* Eu2 H6 Os1 in #225: r²SCAN largest site-resolved magnetic moment 6.77 μ_B, magnetic polarization J 1.55 T, lowest energy among non-FM spin configurations, referenced to FM 16 meV per magnetic atom
* Ca1 Cu1 F4 in #140: r²SCAN+U+rVV10 largest site-resolved magnetic moment 0.80 μ_B, magnetic polarization J 0.00 T, lowest energy among non-FM spin configurations, referenced to FM -1 meV per magnetic atom
* Cu1 S4 V2 in #227: r²SCAN largest site-resolved magnetic moment 1.47 μ_B, magnetic polarization J 0.29 T, magnitude of the spin polarization at the Fermi level 99 %, lowest energy among non-FM spin configurations, referenced to FM 13 meV per magnetic atom
* B3 Cr1 Mn1 in #63: PBEsol largest site-resolved magnetic moment 1.40 μ_B, magnetic polarization J 0.40 T, magnitude of the spin polarization at the Fermi level 38 %, lowest energy among non-FM spin configurations, referenced to FM 10 meV per magnetic atom